Simulation summary

Q: What does r²SCAN give for a largely disordered BaMo gate electrode on amorphous ZrO₂ (remark: a learned potential made the glass)?
A: The vacuum WF of the gate electrode with the dielectric removed is 2.489 eV and the unrelaxed W_sep is 3.388 J/m².